{"compound": "LaZnSn", "space_group": "P-6m2", "system": "pair: Sn Zn", "method": "a learned potential", "minimum ΔE_swap for one atom pair (MLIP energies and geometries, no DFT relaxation) [eV]": 0.69, "energy above the parent crystal of the most favorable other chemical ordering, from a machine-learning interatomic potential in cells optimized by it and not by DFT (smallest cells, or any if clearly below the parent) [meV/atom]": -35}
{"compound": "Ba2La2Mn4O11", "space_group": "Cmmm", "system": "pair: Ba La", "method": "a learned potential", "minimum ΔE_swap for one atom pair (MLIP energies and geometries, no DFT relaxation) [eV]": 1.11, "energy above the parent crystal of the most favorable other chemical ordering, from a machine-learning interatomic potential in cells optimized by it and not by DFT (smallest cells, or any if clearly below the parent) [meV/atom]": 22}
{"compound": "NaMnF3", "space_group": "P1", "system": "pair: Mn Na", "method": "a learned potential", "minimum ΔE_swap for one atom pair (MLIP energies and geometries, no DFT relaxation) [eV]": 0.00, "energy above the parent crystal of the most favorable other chemical ordering, from a machine-learning interatomic potential in cells optimized by it and not by DFT (smallest cells, or any if clearly below the parent) [meV/atom]": -14}
{"compound": "Tl2Pb2Te3", "space_group": "Fdd2", "system": "pair: Pb Tl", "method": "a learned potential", "minimum ΔE_swap for one atom pair (MLIP energies and geometries, no DFT relaxation) [eV]": 0.19, "energy above the parent crystal of the most favorable other chemical ordering, from a machine-learning interatomic potential in cells optimized by it and not by DFT (smallest cells, or any if clearly below the parent) [meV/atom]": 1}